DFT results

| formula | case | theory | remark | polar displacement at the film center normalized to the bulk value (along the bulk polar direction) [%] | in-plane polar displacement of cations relative to anions at the film centre (magnitude) [angstrom] | polar displacement Δz (cation minus anion) in the central layers of the slab, toward the positive surface [angstrom] |
|---|---|---|---|---|---|---|
| free-standing (101) slab of polar orthorhombic (Pca21) Hf₀.₅Zr₀.₅O₂ with 8 cation layers | polar axis c, Hf and Zr in alternate planes, with 3 × (O added as a peroxide) on each face per 37 Å² cell | r²SCAN+rVV10 | not checked against measurements | 59 | 0.162 | 0.077 |